Simulation summary

1. an adlayer of Me-amd on Al/Cu-terminated θ-CuAl2(101), 1.88 nm² cell, Me-amd: N,N'-dimethylacetamidinate: rev-vdW-DF2 (remark: the surface itself rearranges) Φ at 1.6 adsorbates per nm² 2.87 eV, average Bader charge per adsorbate at a coverage of 1.6 nm⁻² -0.98 e, Φ at 3.7 adsorbates per nm² 2.09 eV, average Bader charge per adsorbate at a coverage of 3.7 nm⁻² -0.79 e, Φ at 4.3 adsorbates per nm² 1.95 eV, average Bader charge per adsorbate at a coverage of 4.3 nm⁻² -0.79 e
2. Al2Pt (Fm-3m, no. 225), freestanding NW (wire axis ∥ [110], D = 1.14 nm), 25 atoms/cell, cell formula Al16Pt9: RPBE on rescaled r2SCAN geometries (remark: this method missed its lab check on elements' work functions) work function Φ 4.16 eV
3. initially bare NiSi(010), in the setting Pnma, whose b is the shortest axis, after adsorbing 14.2 O per nm², 1.13 nm² cell: rev-vdW-DF2//r2SCAN+rVV10 (remark: a rebuilt layer, which a real surface needn't reach; the starting surface has a lower form) Φ 5.67 eV, change in work function from the unmodified surface 0.80 eV
4. RhSi (P213), free-standing 1.3 nm diameter [111] nanowire, 84 atoms per repeat, as Rh42Si42: r²SCAN (remark: this method missed its lab check on elements' work functions; partly reconstructed from the ideal cut) work function Φ 4.72 eV
5. initially bare Ru(10-10), after adsorbing 8.7 N per nm², 0.92 nm² cell: RPBE//r2SCAN+rVV10 (remark: r2SCAN+rVV10 missed its lab check on level shifts; r2SCAN+rVV10's magnetism here may be an artefact) Φ 5.57 eV, change in work function from the unmodified surface 1.00 eV
6. lone cesium atom on a free-standing one-layer 1H-NbS2 membrane with one vacant S column (two S atoms missing), as adsorbed, periodic sheet model with 46 atoms: rev-vdW-DF2 WF, atom side 4.69 eV
7. F/W(100) with 2.5 F atoms nm⁻² adsorbed on the originally clean surface, A = 0.80 nm² per surface cell: RPBE//r2SCAN+rVV10 (remark: r2SCAN+rVV10 missed its lab check on level shifts; r2SCAN+rVV10's magnetism here may be an artefact) Φ 4.60 eV, change in work function from the unmodified surface 0.43 eV
8. F/Pd(111) with 5.1 F atoms nm⁻² adsorbed on the originally clean surface, A = 0.79 nm² per surface cell: RPBE//r2SCAN+rVV10 (remark: its electronic state is in doubt; r2SCAN+rVV10 missed its lab check on level shifts; r2SCAN+rVV10's magnetism here may be an artefact) Φ 6.24 eV, change in work function from the unmodified surface 1.21 eV